| Compound | Space group | System | Method | Remark | Result |
|---|---|---|---|---|---|
| V$_{6}$Ga$_{2}$C | - | (101) slab, about 9 Å thick, orientation given in the ordered crystal's axes, with tungsten in place of the outermost vanadium | PBEsol | - | vacuum work function 4.37 eV |
| Fe$_{3}$Co$_{2}$PtNi$_{6}$ | Pm | - | PBEsol | - | DOS within ~0.4 eV of E$_{F}$ 1.082 states/eV per atom; spin polarization near the Fermi level -44.68 %; maximum local spin moment 2.715 μB; mixing energy relative to FePtNi$_{2}$ and FeCoNi$_{2}$ in the Pm structure 6.662 meV per atom |
| SrAl$_{12}$ | C2/m | gallium atom occupying an aluminum lattice site (site 3 of 3), sublattice concentration 1/24 | PET-OMat-S (machine-learned potential) | - | substitution energy E$_{sub}$ 0.03 eV |
| TiMoSiC$_{3}$ | P3m1 | neutral antisite carbon on the silicon sublattice (site 1 of 2), 48-atom simulation cell | HSE06 | - | DOS within ~0.4 eV of E$_{F}$ 0.151 states/eV per atom |
| Cs$_{2}$TiClBr$_{5}$ (100) | I4mm | 14.9 Å slab | PET-OMat-S+D3(BJ) (machine-learned potential) | - | specific surface energy 0.17 J/m2 |
| Ca2ZrSnN4 | P2/m | - | GAM | - | volume 13.7 A^3/atom |
| BaZn$_{2}$Sb$_{2}$ (100) | P4/nmm | 10.1 Å slab | r2SCAN | - | DOS within ~0.2 eV of E$_{F}$ 0.341 states/eV per atom |
| AuCuSn$_{2}$ (10$\bar{1}$0) | P$\bar{3}$m1 | 11.0 Å slab | r2SCAN+SOC | - | vacuum work function 4.46 eV |
| RhAsSe | P2$_{1}$3 | - | HSE06 | - | ΔH$_{f}$ -0.81 eV per atom |
| Mg$_{3}$Cd$_{3}$Se$_{4}$Te$_{2}$ | P3m1 | - | MS-PBEl | - | theoretical largest gap near E$_{F}$ 0.919 eV; theoretical highest occupied to lowest unoccupied eigenvalue gap 0.919 eV |
| UCuPO (100) | P4/nmm | 5.6 Å slab | MACE-MPA-0 (machine-learned potential) | - | specific surface energy 1.33 J/m2 |
| Cu2ZnSnS4 | I-42m | Fe substituting for Zn, 1 in 4 | r2SCAN | - | substitution energy E$_{sub}$ 0.75 eV |
| CoCuSn$_{4}$ | R$\bar{3}$m | - | SevenNet-l3i5 (machine-learned potential) | - | ΔH$_{f}$ -0.04 eV per atom |
| Sc$_{2}$CuS | - | (110) slab, about 10 Å thick, orientation given in the ordered crystal's axes, with lutetium in place of the outermost scandium | HSE06 | - | DOS within ~0.2 eV of E$_{F}$ 0.493 states/eV per atom |
| CaAu$_{2}$ | Imma | neutral gold vacancy, 24-atom simulation cell | HSEsol | - | DOS within ~0.4 eV of E$_{F}$ 0.289 states/eV per atom |
| calcium sulfate | P6$_{4}$22 | vanadium atom occupying a sulfur lattice site, sublattice concentration 1/6 | r2SCAN+D3(BJ) | - | net magnetic moment of the simulation cell (spin only) 1 μB; maximum local spin moment 0.202 μB |
| Ag$_{2}$SnS$_{2}$Te | Cmc2$_{1}$ | - | PBEsol | - | frequency of the lowest Γ-point optical mode (negative values denote imaginary frequencies) 21.66 cm-1 |
| InGa$_{5}$Sb$_{6}$ | P2 | tin atom occupying a gallium lattice site (site 2 of 3), sublattice concentration 1/10 | PBEsol | doubtful | substitution energy E$_{sub}$ 0.64 eV |
| Y$_{2}$Ni$_{2}$Se (11$\bar{2}$0) | R$\bar{3}$m | 7.8 Å slab | r2SCAN+rVV10 | - | vacuum work function 3.55 eV |
| In$_{5}$Al | Fmmm | gallium atom occupying an aluminum lattice site, sublattice concentration 1/4 | r2SCAN | doubtful: the k-mesh, or the interpolation on it, may be too coarse | a-axis length 9.566 Å; lattice constant b 10.20 Å; c 12.59 Å |
| ReSeTe | - | neutral selenium vacancy (site 1 of 2) in a sheet, 36-atom simulation cell | PBEsol | - | ionization energy 4.63 eV |
| La2TiN2TeS | I4mm | - | SevenNet-l3i5 (machine-learned potential) | - | volume 20.6 A^3/atom |
| LiH$_{2}$SeI | Pmma | chlorine atom occupying a selenium lattice site, sublattice concentration 1/8 | PBEsol | - | a-axis length 7.417 Å; lattice constant b 4.231 Å; c 6.488 Å; mean dopant–neighbour distance over the 2 closest atoms 2.268 Å; per-atom volume change ΔV/V$_{0}$ 0.905 % |
| Ti$_{4}$MoCo$_{3}$ | P4/mmm | hafnium atom occupying a titanium lattice site (next to 4 Co, 4 Mo and 6 Ti), sublattice concentration 1/16 | r2SCAN+rVV10 | - | substitution energy E$_{sub}$ 0.38 eV |
| Mg$_{3}$La$_{3}$PdIn$_{2}$ (10$\bar{1}$0) | P$\bar{6}$2m | 19.8 Å slab | BEEF-vdW | - | theoretical energy band gap 0.00 eV |
| Sc$_{3}$Pd$_{2}$In$_{3}$ | P$\bar{6}$2m | - | PBEsol | - | DOS within ~0.4 eV of E$_{F}$ 0.586 states/eV per atom |
| 2H-tungsten disulfide | - | rhodium atom occupying a tungsten lattice site, sublattice concentration 1/8 | r2SCAN+D3(BJ) | doubtful | net magnetic moment of the simulation cell (spin only) 3 μB; maximum local spin moment 1.061 μB |
| ScCoC$_{2}$ (100) | P4/nmm | 8.3 Å slab | HISS | - | theoretical energy band gap 0.00 eV |
| ZrPd$_{2}$Si$_{2}$ | I4/mmm | neutral interstitial nitrogen atom, 25-atom simulation cell | AM05 | - | DOS within ~0.4 eV of E$_{F}$ 0.452 states/eV per atom |
| CaBSi (11$\bar{2}$0) | P$\bar{6}$m2 | 8.8 Å slab | PBEsol | - | specific surface energy 1.61 J/m2 |
| Cs$_{2}$MnBr$_{6}$ (110) | Fm$\bar{3}$m | 11.2 Å slab | r2SCAN+rVV10 | doubtful: it includes the strain energy of another functional's geometry | specific surface energy 0.19 J/m2 |
| Ag$_{2}$TeS | P1 | platinum atom occupying a silver lattice site (site 3 of 4), sublattice concentration 1/16 | PBEsol | - | a-axis length 5.887 Å; lattice constant b 6.057 Å; c 6.100 Å; mean shortest interatomic distance from the doping site 2.319 Å; per-atom volume change ΔV/V$_{0}$ -0.271 % |